Computed values

We ran r2SCAN+rVV10 on the etch step (*Si)2(*SiCl)GeCl + Cl2(g) → (*Si)2GeCl2 + *SiCl2 (Cl2 breaking the Ge-Si dimer bond; Ge in place of the reacting Si atom) on Cl-terminated Si(100)-(2×1), one Cl per dimer atom (periodic surface cell, 1.18 nm² in area) (remark: its electronic state is in doubt) and found that its ΔZPE of activation from the adsorbed state is -0.03 eV and its change in zero-point energy from the separated reactants to the transition state is -0.02 eV.